We ran SCAN on PZT 50/50 (space group P4mm) and found that its hole mass (harmonic mean over directions) is 0.542 m_e.
We ran LAK on TaTiAlO6 (space group P42nm) and found that its hole mass (harmonic mean over directions) is 1.944 m_e.
When CdSn2CaO4 (space group Pm) is calculated with DFT-PBE, the hole mass (harmonic mean over directions) is 1.295 m_e.
We ran GLLB-SC on ZnHgS2 (space group Cm) (+1.6% biaxial strain in the (001) plane) and found that its hole mass (harmonic mean over directions) is 0.294 m_e.
When h-BN (space group P63/mmc) (-1.6% uniaxial strain along [1-100]) is calculated with rev-vdW-DF2 (remark: doubtful), the hole mass (harmonic mean over directions) is 1.141 m_e.
When AlInSc2N4 (space group Pmmm) is calculated with DFT (LDA), the hole mass (harmonic mean over directions) is 0.383 m_e.
We ran DFT-PBEsol on Ga2CdGeN4 (space group I-4) (+0.75% biaxial strain in the (001) plane) and found that its hole mass (harmonic mean over directions) is 0.294 m_e, its energy relative to the unstrained cell is 0.898 meV/atom and its mean in-plane stress, positive in tension is 1.641 GPa.
We ran DFT-PBEsol on zirconium titanate (space group Pmn21) (-1% biaxial strain in the (001) plane) (remark: doubtful) and found that its hole mass (harmonic mean over directions) is 3.590 m_e.
We ran DFT-PBEsol on MoVTaO8 (space group Cm) (-4.5% biaxial strain in the (100) plane) and found that its hole mass (harmonic mean over directions) is 2.349 m_e, its energy relative to the unstrained cell is 53.96 meV/atom and its mean in-plane stress, positive in tension is -15.18 GPa.
When GaBN2 (space group R3m) is calculated with DFT-PBEsol, the hole mass (harmonic mean over directions) is 0.582 m_e, the shear modulus (Hill average) is 134.4 GPa, the Young's modulus (Hill average) is 340.9 GPa, the elastic constant C11 is 386.4 GPa and the elastic constant C12 is 177.7 GPa.
We ran DFT-r2SCAN on Y3GeN3O2 (space group Fmm2) (+1.5% biaxial strain in the (001) plane, other dimensions held) and found that its hole mass (harmonic mean over directions) is 1.009 m_e, its energy relative to the unstrained cell is 6.208 meV/atom and its mean in-plane stress, positive in tension is 5.450 GPa.
When AlGaS3 (space group R-3) is calculated with DFT-PBE, the hole mass (harmonic mean over directions) is 0.635 m_e.
When Hf2SrBaO6 (space group R3m) is calculated with DFT-PBE (remark: doubtful), the hole mass (harmonic mean over directions) is 1.184 m_e.
When Mg2CdZn2S5 (space group R3m) is calculated with DFT-PBEsol, the hole mass (harmonic mean over directions) is 0.564 m_e.
When GeTiO4 (space group P63mc) is calculated with DFT-PBEsol (remark: doubtful), the hole mass (harmonic mean over directions) is 2.462 m_e.
When Sn3HfO8 (space group C222) (on the lattice of HfTi3O8) is calculated with r2SCAN+D3(BJ)-ATM, the hole mass (harmonic mean over directions) is 2.107 m_e.